Simulation summary

Al(CH3CH(CH2)CH3)3 adsorbed on Al-terminated RuAl(100) precovered with 1.9 tmm per nm², 1.61 nm² cell, tmm: trimethylenemethane
functional: r2SCAN+rVV10//rev-vdW-DF2
remark: the same calculation in rev-vdW-DF2 missed its lab check on clean surfaces; it binds differently on the clean surface
change in E_ads with respect to the pristine surface (positive = less strongly bound): 0.87 eV

SiH3CH3 adsorbed on Si-terminated IrSi(011) (axes b < a < c) precovered with 8.9 CH3 per nm², simulation cell of 1.57 nm² in the surface plane
functional: optB88-vdW//rev-vdW-DF2
remark: the same calculation in rev-vdW-DF2 missed its lab check on clean surfaces; the layer rearranges into a lower form than its reference; it may split as it lands
change in E_ads with respect to the pristine surface (positive = less strongly bound): 0.06 eV

BH3 on ruthenium(10-15) with a Me-amd precoverage of 2.4 per nm², 1.69 nm² cell, Me-amd: N,N'-dimethylacetamidinate
functional: optB88-vdW//rev-vdW-DF2
remark: the same calculation in rev-vdW-DF2 missed its lab check on clean surfaces; the clean surface's cell may differ in width
change in E_ads with respect to the pristine surface (positive = less strongly bound): 0.18 eV

adsorbed RhCl3 on Rh(111) with preadsorbed H at 11.9 atoms/nm², simulation cell of 1.01 nm² in the surface plane
functional: RPBE//rev-vdW-DF2
remark: the same calculation in rev-vdW-DF2 missed its lab check on clean surfaces; an adsorbed state may be short-lived; it may split as it lands
change in E_ads with respect to the pristine surface (positive = less strongly bound): 1.24 eV

(CH3)3CN-precovered Mo(110) (2.9 (CH3)3CN per nm²) with adsorbed CH3, simulation cell of 1.75 nm² in the surface plane
functional: optB88-vdW//rev-vdW-DF2
remark: the same calculation in rev-vdW-DF2 missed its lab check on clean surfaces; the clean surface's cell may differ in width
change in E_ads with respect to the pristine surface (positive = less strongly bound): 0.10 eV

TiCl4 on Si-terminated C54 TiSi2(111) with 5.9 preadsorbed I atoms per nm², simulation cell of 1.36 nm² in the surface plane
functional: r2SCAN+rVV10//rev-vdW-DF2
remark: the same calculation in rev-vdW-DF2 missed its lab check on clean surfaces; the layer has a lower arrangement that the search missed; it binds differently on the clean surface
change in E_ads with respect to the pristine surface (positive = less strongly bound): 0.34 eV

H2 adsorbed on Al-terminated Al3Ta(110) precovered with 15.8 Ta per nm², simulation cell of 1.4 nm² in the surface plane
functional: optB88-vdW//rev-vdW-DF2
remark: the same calculation in rev-vdW-DF2 missed its lab check on clean surfaces; an adsorbed state may be short-lived; it may split as it lands; it binds differently on the clean surface
change in E_ads with respect to the pristine surface (positive = less strongly bound): -0.31 eV

MoCl4 adsorbate on tetragonal MoSi2(112) (Si termination) precovered with CH3 at 6.5 nm⁻², simulation cell of 1.24 nm² in the surface plane
functional: optB88-vdW//rev-vdW-DF2
remark: the same calculation in rev-vdW-DF2 missed its lab check on clean surfaces; the surface itself rearranges; the layer rearranges into a higher form than its reference, and a lower one may exist; it may split as it lands; the layer has a lower arrangement that the search missed; may include a further rebuilding of the surface
change in E_ads with respect to the pristine surface (positive = less strongly bound): 1.77 eV

SiHCl3* on Co/Si-terminated CoSi(100) precovered with 3.4 CH2CHCH2/nm², simulation cell of 1.17 nm² in the surface plane
functional: rev-vdW-DF2
remark: this method missed its lab check on clean surfaces; the layer rearranges into a higher form than its reference, and a lower one may exist; a pose with a barely broken bond is lower; an adsorbed state may be short-lived; it may split as it lands
change in E_ads with respect to the pristine surface (positive = less strongly bound): 0.31 eV

Al(C2H5)3 adsorbate on the Al termination of θ-CuAl2(001) with an existing iodine adlayer of 6.2 atoms nm⁻², simulation cell of 1.46 nm² in the surface plane
functional: r2SCAN+rVV10//rev-vdW-DF2
remark: the same calculation in rev-vdW-DF2 missed its lab check on clean surfaces; it binds differently on the clean surface
change in E_ads with respect to the pristine surface (positive = less strongly bound): 0.64 eV

SiH3SiH2SiH2 adsorbed on Si-terminated Mo3Si(110) precovered with 5.9 I per nm², 1.35 nm² cell
functional: rev-vdW-DF2
remark: this method missed its lab check on clean surfaces; an adsorbate has partly split
change in E_ads with respect to the pristine surface (positive = less strongly bound): 2.19 eV

Si2Cl6 adsorbed on Ni/Si-terminated NiSi(111) precovered with 0.6 iPr-dad per nm², 1.54 nm² cell, iPr-dad: 1,4-diisopropyl-1,4-diazabutadiene
functional: r2SCAN+rVV10//rev-vdW-DF2
remark: the same calculation in rev-vdW-DF2 missed its lab check on clean surfaces; the clean surface's cell may differ in width
change in E_ads with respect to the pristine surface (positive = less strongly bound): -0.10 eV